Relaxed structures from a DFT study of SiH2I2 adsorbed on Si-terminated C54-TiSi2(111) precovered with 5.9 I per nm²

They can include metastable forms and reference structures, such as a clean host or a free molecule. Learned potentials proposed many of the starting structures, and made any amorphous part.

A slab (H2I10Si49Ti24), relaxed in rev-vdW-DF2 with the first 30 atoms held:
85
Lattice="11.8869 0 0 -3.2621 11.4608 0 0 0 27.5" pbc="T T F"
Si 0.07 2.651 6
Si 6.014 2.651 6
Si 2.945 6.471 6
Si 8.889 6.471 6
Si -0.123 10.292 6
Si 5.82 10.292 6
Si 3.042 1.896 6.934
Si 8.986 1.896 6.934
Si -0.026 5.716 6.934
Si 5.917 5.716 6.934
Si 2.849 9.536 6.934
Si 8.792 9.536 6.934
Ti 5.072 0.384 7.256
Ti 11.016 0.384 7.256
Ti 2.004 4.204 7.256
Ti 7.947 4.204 7.256
Ti -1.065 8.024 7.256
Ti 4.879 8.024 7.256
Ti -0.968 3.448 8.19
Ti 4.975 3.448 8.19
Ti 1.907 7.269 8.19
Ti 7.85 7.269 8.19
Ti -1.162 11.089 8.19
Ti 4.782 11.089 8.19
Si 1.062 1.936 8.512
Si 7.005 1.936 8.512
Si 3.937 5.757 8.512
Si 9.88 5.757 8.512
Si 0.868 9.577 8.512
Si 6.812 9.577 8.512
Si 3.968 1.207 9.44
Si 9.908 1.216 9.444
Si 0.911 5.032 9.442
Si 6.851 5.048 9.432
Si -2.174 8.86 9.427
Si 3.783 8.856 9.437
Si 2.919 3.449 9.732
Si 8.825 3.482 9.719
Si -0.193 7.296 9.708
Si 5.797 7.281 9.722
Si 2.688 11.105 9.709
Si 8.675 11.102 9.724
Si -0.018 2.71 10.501
Si 5.884 2.673 10.507
Si 2.863 6.536 10.494
Si 5.724 10.372 10.505
Si 8.811 6.492 10.638
Si -0.213 10.29 10.636
Ti 1.982 1.134 11.11
Ti 7.937 1.18 11.102
Ti -1.042 4.979 11.087
Ti 4.855 4.957 11.101
Ti 1.845 8.797 11.098
Ti 7.718 8.784 11.096
Ti 4.946 0.347 11.975
Ti 10.923 0.417 11.959
Ti 1.933 4.227 11.975
Ti 7.9 4.259 12.002
Ti -1.168 8.023 11.975
Ti 4.792 8.053 11.963
Si 3.844 2.661 12.214
Si 9.851 2.7 12.214
Si 0.834 6.514 12.204
Si 6.745 6.487 12.15
Si -2.287 10.292 12.155
Si 3.717 10.348 12.223
Si 0.326 2.437 12.847
Si 3.189 6.268 12.836
Si 6.134 2.622 12.856
Si 6.069 10.071 12.851
Si 8.776 6.918 13.243
Si -0.249 10.674 13.24
I 9.115 3.795 14.599
I 0.139 7.595 14.578
I 2.948 11.373 14.664
I 4.394 7.399 14.85
I 7.176 11.313 14.829
I 1.407 3.664 14.87
I 8.235 7.432 15.696
I -0.837 11.208 15.687
I 5.3 3.772 16.318
H 4.959 0.84 17.696
Si 5.737 2.059 18.034
I 8.117 1.47 18.146
H 5.343 2.636 19.344

A slab (H2I10Si49Ti24), relaxed in rev-vdW-DF2 with the first 30 atoms held:
85
Lattice="11.8869 0 0 -3.2621 11.4608 0 0 0 27.5" pbc="T T F"
Si 0.07 2.651 6
Si 6.014 2.651 6
Si 2.945 6.471 6
Si 8.889 6.471 6
Si -0.123 10.292 6
Si 5.82 10.292 6
Si 3.042 1.896 6.934
Si 8.986 1.896 6.934
Si -0.026 5.716 6.934
Si 5.917 5.716 6.934
Si 2.849 9.536 6.934
Si 8.792 9.536 6.934
Ti 5.072 0.384 7.256
Ti 11.016 0.384 7.256
Ti 2.004 4.204 7.256
Ti 7.947 4.204 7.256
Ti -1.065 8.024 7.256
Ti 4.879 8.024 7.256
Ti -0.968 3.448 8.19
Ti 4.975 3.448 8.19
Ti 1.907 7.269 8.19
Ti 7.85 7.269 8.19
Ti -1.162 11.089 8.19
Ti 4.782 11.089 8.19
Si 1.062 1.936 8.512
Si 7.005 1.936 8.512
Si 3.937 5.757 8.512
Si 9.88 5.757 8.512
Si 0.868 9.577 8.512
Si 6.812 9.577 8.512
Si 3.976 1.228 9.432
Si 9.924 1.211 9.441
Si 0.909 5.037 9.437
Si 6.837 5.04 9.427
Si -2.169 8.847 9.441
Si 3.77 8.857 9.444
Si 2.922 3.46 9.721
Si 8.82 3.474 9.706
Si -0.186 7.285 9.71
Si 5.799 7.283 9.726
Si 2.689 11.124 9.722
Si 8.668 11.088 9.727
Si -0.009 2.722 10.497
Si 2.847 6.551 10.505
Si -0.251 10.316 10.509
Si 5.733 10.348 10.501
Si 5.938 2.67 10.639
Si 8.795 6.47 10.63
Ti 1.981 1.137 11.097
Ti 7.974 1.156 11.087
Ti -1.033 4.982 11.095
Ti 4.841 4.963 11.095
Ti 1.8 8.82 11.103
Ti 7.732 8.772 11.114
Ti 5.024 0.439 12.01
Ti 10.95 0.403 11.97
Ti 1.912 4.235 11.958
Ti 7.85 4.202 11.973
Ti -1.198 7.981 11.972
Ti 4.785 8.06 11.962
Si 3.867 2.669 12.153
Si 9.853 2.689 12.204
Si 0.839 6.53 12.238
Si 6.719 6.467 12.154
Si -2.285 10.299 12.209
Si 3.717 10.345 12.207
Si 0.326 2.427 12.835
Si 3.197 6.247 12.85
Si 6.073 10.09 12.852
Si 0.007 10.241 12.854
Si 5.902 3.107 13.236
Si 8.762 6.827 13.235
I 9.147 3.736 14.575
I 2.986 11.453 14.621
I 0.066 7.549 14.659
I 1.468 3.609 14.833
I 4.27 7.51 14.832
I 7.225 11.278 14.869
I 5.37 3.682 15.682
I 8.142 7.301 15.683
H 3.274 1.151 15.771
Si 3.284 0.711 17.188
I -1.38 10.156 17.306
H 4.644 0.388 17.691
I 2.356 2.508 18.59

A slab (H2I10Si49Ti24), relaxed in rev-vdW-DF2 with the first 30 atoms held:
85
Lattice="11.8869 0 0 -3.2621 11.4608 0 0 0 27.5" pbc="T T F"
Si 0.07 2.651 6
Si 6.014 2.651 6
Si 2.945 6.471 6
Si 8.889 6.471 6
Si -0.123 10.292 6
Si 5.82 10.292 6
Si 3.042 1.896 6.934
Si 8.986 1.896 6.934
Si -0.026 5.716 6.934
Si 5.917 5.716 6.934
Si 2.849 9.536 6.934
Si 8.792 9.536 6.934
Ti 5.072 0.384 7.256
Ti 11.016 0.384 7.256
Ti 2.004 4.204 7.256
Ti 7.947 4.204 7.256
Ti -1.065 8.024 7.256
Ti 4.879 8.024 7.256
Ti -0.968 3.448 8.19
Ti 4.975 3.448 8.19
Ti 1.907 7.269 8.19
Ti 7.85 7.269 8.19
Ti -1.162 11.089 8.19
Ti 4.782 11.089 8.19
Si 1.062 1.936 8.512
Si 7.005 1.936 8.512
Si 3.937 5.757 8.512
Si 9.88 5.757 8.512
Si 0.868 9.577 8.512
Si 6.812 9.577 8.512
Si 3.967 1.207 9.44
Si 9.906 1.215 9.444
Si 0.911 5.032 9.442
Si 6.85 5.048 9.432
Si -2.174 8.861 9.427
Si 3.784 8.857 9.437
Si 2.919 3.449 9.732
Si 8.825 3.482 9.719
Si -0.192 7.296 9.708
Si 5.797 7.281 9.722
Si 2.688 11.105 9.711
Si 8.675 11.103 9.724
Si -0.021 2.709 10.497
Si 5.883 2.671 10.506
Si 2.866 6.539 10.497
Si 5.723 10.37 10.505
Si 8.812 6.492 10.636
Si -0.212 10.291 10.638
Ti 1.979 1.135 11.11
Ti 7.937 1.178 11.103
Ti -1.041 4.977 11.088
Ti 4.857 4.956 11.1
Ti 1.845 8.8 11.097
Ti 7.718 8.784 11.096
Ti 4.943 0.347 11.974
Ti 10.924 0.419 11.958
Ti 1.933 4.229 11.975
Ti 7.899 4.26 12.005
Ti -1.167 8.024 11.975
Ti 4.792 8.054 11.963
Si 6.744 6.488 12.15
Si 3.842 2.661 12.211
Si 9.849 2.701 12.209
Si 0.838 6.516 12.201
Si -2.286 10.292 12.155
Si 3.713 10.349 12.24
Si 0.319 2.449 12.843
Si 3.194 6.262 12.84
Si 6.069 10.072 12.85
Si 6.131 2.624 12.854
Si 8.779 6.909 13.237
Si -0.252 10.68 13.245
I 9.091 3.791 14.612
I 0.143 7.6 14.575
I 2.951 11.358 14.66
I 4.395 7.399 14.842
I 7.178 11.316 14.826
I 1.408 3.681 14.879
I 8.232 7.442 15.695
I -0.834 11.21 15.685
I 5.078 3.464 16.345
H 7.833 4.636 17.623
Si 6.893 3.552 18.007
I 8.133 1.436 18.126
H 6.264 3.791 19.331

A slab (H2I10Si49Ti24), relaxed in rev-vdW-DF2 with the first 30 atoms held:
85
Lattice="11.8869 0 0 -3.2621 11.4608 0 0 0 27.5" pbc="T T F"
Si 0.07 2.651 6
Si 6.014 2.651 6
Si 2.945 6.471 6
Si 8.889 6.471 6
Si -0.123 10.292 6
Si 5.82 10.292 6
Si 3.042 1.896 6.934
Si 8.986 1.896 6.934
Si -0.026 5.716 6.934
Si 5.917 5.716 6.934
Si 2.849 9.536 6.934
Si 8.792 9.536 6.934
Ti 5.072 0.384 7.256
Ti 11.016 0.384 7.256
Ti 2.004 4.204 7.256
Ti 7.947 4.204 7.256
Ti -1.065 8.024 7.256
Ti 4.879 8.024 7.256
Ti -0.968 3.448 8.19
Ti 4.975 3.448 8.19
Ti 1.907 7.269 8.19
Ti 7.85 7.269 8.19
Ti -1.162 11.089 8.19
Ti 4.782 11.089 8.19
Si 1.062 1.936 8.512
Si 7.005 1.936 8.512
Si 3.937 5.757 8.512
Si 9.88 5.757 8.512
Si 0.868 9.577 8.512
Si 6.812 9.577 8.512
Si 3.976 1.229 9.432
Si 9.924 1.212 9.441
Si 0.907 5.036 9.437
Si 6.837 5.04 9.427
Si -2.169 8.848 9.439
Si 3.771 8.856 9.445
Si 2.921 3.461 9.722
Si 8.819 3.475 9.709
Si -0.186 7.286 9.71
Si 5.8 7.282 9.724
Si 2.689 11.123 9.72
Si 8.669 11.089 9.73
Si -0.011 2.718 10.496
Si 2.845 6.55 10.504
Si -0.251 10.316 10.508
Si 5.736 10.351 10.503
Si 5.938 2.671 10.639
Si 8.798 6.469 10.63
Ti 1.98 1.137 11.099
Ti 7.972 1.158 11.086
Ti -1.032 4.979 11.1
Ti 4.84 4.964 11.096
Ti 1.8 8.819 11.103
Ti 7.734 8.772 11.112
Ti 5.026 0.438 12.003
Ti 10.947 0.404 11.973
Ti 1.914 4.235 11.963
Ti 7.845 4.203 11.977
Ti -1.192 7.985 11.975
Ti 4.787 8.058 11.96
Si 3.868 2.666 12.149
Si 9.848 2.692 12.207
Si 0.841 6.531 12.232
Si 6.721 6.469 12.152
Si -2.287 10.302 12.211
Si 3.718 10.341 12.208
Si 0.318 2.439 12.838
Si 6.079 10.077 12.85
Si 3.192 6.255 12.851
Si 0.006 10.249 12.855
Si 5.895 3.107 13.242
Si 8.768 6.828 13.23
I 9.139 3.75 14.585
I 3 11.458 14.599
I 0.057 7.552 14.678
I 1.505 3.592 14.842
I 4.29 7.499 14.834
I 7.184 11.285 14.866
I 5.343 3.618 15.695
I 8.153 7.358 15.667
I -0.794 11.381 16.325
H -1.262 8.459 17.688
Si -1.424 9.86 18.154
I 8.132 10.203 18.847
H -0.553 10.175 19.316

A slab (I8Si48Ti24), relaxed in rev-vdW-DF2 with the first 30 atoms held:
80
Lattice="11.8869 0 0 -3.2621 11.4608 0 0 0 27.5" pbc="T T F"
Si 0.07 2.651 6
Si 6.014 2.651 6
Si 2.945 6.471 6
Si 8.889 6.471 6
Si -0.123 10.292 6
Si 5.82 10.292 6
Si 3.042 1.896 6.934
Si 8.986 1.896 6.934
Si -0.026 5.716 6.934
Si 5.917 5.716 6.934
Si 2.849 9.536 6.934
Si 8.792 9.536 6.934
Ti 5.072 0.384 7.256
Ti 11.016 0.384 7.256
Ti 2.004 4.204 7.256
Ti 7.947 4.204 7.256
Ti -1.065 8.024 7.256
Ti 4.879 8.024 7.256
Ti -0.968 3.448 8.19
Ti 4.975 3.448 8.19
Ti 1.907 7.269 8.19
Ti 7.85 7.269 8.19
Ti -1.162 11.089 8.19
Ti 4.782 11.089 8.19
Si 1.062 1.936 8.512
Si 7.005 1.936 8.512
Si 3.937 5.757 8.512
Si 9.88 5.757 8.512
Si 0.868 9.577 8.512
Si 6.812 9.577 8.512
Si 3.968 1.207 9.441
Si 9.906 1.214 9.445
Si 0.91 5.032 9.441
Si 6.852 5.05 9.432
Si -2.175 8.861 9.427
Si 3.782 8.857 9.436
Si 2.917 3.448 9.726
Si 8.827 3.482 9.724
Si -0.192 7.296 9.709
Si 5.795 7.283 9.721
Si 2.69 11.106 9.711
Si 8.675 11.103 9.726
Si -0.022 2.702 10.498
Si 5.886 2.679 10.504
Si 2.862 6.537 10.494
Si 5.718 10.368 10.507
Si 8.816 6.492 10.639
Si -0.214 10.289 10.633
Ti 1.982 1.133 11.113
Ti 7.936 1.179 11.104
Ti -1.037 4.973 11.092
Ti 4.855 4.959 11.096
Ti 1.847 8.8 11.103
Ti 7.716 8.785 11.096
Ti 4.942 0.339 11.973
Ti 10.926 0.421 11.963
Ti 1.941 4.229 11.969
Ti 7.899 4.258 12.011
Ti -1.167 8.024 11.975
Ti 4.792 8.053 11.965
Si 6.749 6.489 12.143
Si 3.854 2.662 12.201
Si 9.849 2.702 12.225
Si 0.838 6.513 12.205
Si -2.289 10.291 12.155
Si 3.715 10.35 12.239
Si 0.322 2.465 12.847
Si 6.147 2.591 12.846
Si 3.191 6.264 12.837
Si 6.065 10.076 12.855
Si 8.777 6.92 13.242
Si -0.251 10.659 13.241
I 9.089 3.801 14.625
I 0.139 7.567 14.579
I 2.927 11.418 14.685
I 7.174 11.322 14.83
I 1.495 3.65 14.871
I 4.42 7.346 14.85
I 8.239 7.456 15.688
I -0.846 11.157 15.683
